Compound	Space group	System	Method	Remark	Result
CHfSiO6	P1	under biaxial strain of +3% in the (100) plane, other dimensions fixed	SCAN	-	hole eff. mass (directional harmonic avg.) 2.463 m0
Cs2Pb2Cl3Br3	P-4m2	-	DFT (PBEsol)	-	hole eff. mass (directional harmonic avg.) 0.153 m0
ZrPI	-	nanosheet, under an in-plane biaxial strain of +3%	DFT (PBE)	doubtful	hole eff. mass (directional harmonic avg.) 0.383 m0
Ga4PAs3	Amm2	-1.5% biaxial strain in the (001) plane	DFT-LDA	-	hole eff. mass (directional harmonic avg.) 0.101 m0
h-boron nitride	-	+1.6% [11-20] uniaxial strain	DFT-LDA	doubtful	hole eff. mass (directional harmonic avg.) 0.949 m0
ScSi2VO8	I-4m2	-	RPBE	-	hole eff. mass (directional harmonic avg.) 2.393 m0
Sr3Ti2SnO9	P4/mmm	-	TPSS	doubtful	hole eff. mass (directional harmonic avg.) 1.167 m0
SnPtS2Se2	-	nanosheet, uniaxial strain ε_yy = +2%, y in-plane and ⊥ shortest lattice vector	GLLB-SC	-	hole eff. mass (directional harmonic avg.) 0.449 m0
HfZr2TiO8	C222	+2% biaxial strain in the (001) plane	LAK	doubtful	hole eff. mass (directional harmonic avg.) 3.431 m0
ZrSiC2	Cm	-	DFT (PBEsol)	-	hole eff. mass (directional harmonic avg.) 0.498 m0
silver antimonate	R-3	using the NaSbO3 cell parameters	r2SCAN meta-GGA	doubtful	hole eff. mass (directional harmonic avg.) 2.203 m0
BaSrHfSnO6	P42/mmc	-4.5% biaxial strain parallel to (001)	DFT (PBEsol)	doubtful	hole eff. mass (directional harmonic avg.) 1.134 m0
Ge3Sn3N8	Pm	-	DFT-LDA	doubtful	hole eff. mass (directional harmonic avg.) 2.155 m0
Cs2Tl2I3Cl3	R3m	-0.5% biaxial strain in the (0001) plane	DFT-LDA	-	hole eff. mass (directional harmonic avg.) 0.648 m0
SrPbF4	R-3m	under biaxial strain of +2% in the (0001) plane, other dimensions fixed	DFT (PBE)	doubtful	hole eff. mass (directional harmonic avg.) 6.401 m0
ordered Si0.25Ge0.75O2	C2	-	GLLB-SC	-	hole eff. mass (directional harmonic avg.) 3.333 m0
Hf3GeO8	Amm2	-	DFT (PBE)	doubtful	hole eff. mass (directional harmonic avg.) 1.619 m0
silver tantalate	Pm-3m	-	DFT-LDA	-	hole eff. mass (directional harmonic avg.) 1.536 m0
CsScCl4	P42/nmc	under biaxial strain of +2% in the (001) plane, other dimensions fixed	DFT (PBEsol)	-	hole eff. mass (directional harmonic avg.) 2.144 m0
Sc2Ge2Te5	P-3m1	-	DFT-LDA	-	hole eff. mass (directional harmonic avg.) 0.747 m0
SrSnBr2I2	R3m	-	rev-vdW-DF2	-	hole eff. mass (directional harmonic avg.) 2.132 m0
Ge2As2STe4	R3m	-	vdW-DF-C09	-	hole eff. mass (directional harmonic avg.) 0.229 m0
orthorhombic ZnGeN2	Pna21	+2% biaxial strain in the (001) plane, other dimensions held	PBE+D3	-	hole eff. mass (directional harmonic avg.) 0.385 m0; energy difference ΔE with respect to the unstrained lattice 11.07 meV per atom; avg. in-plane stress (+ = tension) 7.248 GPa
ordered SnS1.5Se0.5	Ima2	-1% biaxial strain parallel to (001)	DFT (PBEsol)	doubtful	hole eff. mass (directional harmonic avg.) 0.785 m0